First-principles data

gas-phase ion-pair formation e⁻ + Hhfac → CF3C(OH)CHCO⁺ + CF3⁻ + e⁻, parent molecule: hexafluoroacetylacetone (enol) by B2GP-PLYP-D3(BJ)//ωB97X-D3(BJ) (remark: not checked against measurements) -> thermodynamic threshold energy at 0 K 8.85 eV
adsorbed AlH on Ir(111) by optB88-vdW//rev-vdW-DF2 (remark: the same calculation in rev-vdW-DF2 missed its lab check) -> E_form (ref. Al(s), H2(g)) -1.80 eV
anatase TiO2 with 2 Al for Ti and 1 O vacancy in 8 formula units, lowest arrangement found, (001) film at +2% biaxial strain, space group P-1 by DFT-PBEsol (remark: not checked against measurements) -> min. optical phonon freq. at Γ (23 atoms/cell, no NAC) 66 1/cm, max. optical phonon freq. at Γ (23-atom cell, no NAC) 952 1/cm
gaseous CH3CH(CH3)CH(CH3)CH3 by PBE0-D3(BJ) -> electric dipole moment 0.15 D, energy of the highest occupied molecular orbital (HOMO) -8.58 eV, calculated HOMO-LUMO gap 8.41 eV, vibrational zero-point energy 494.6 kJ mol⁻¹, standard entropy S° at 298 K 357 J/(mol K)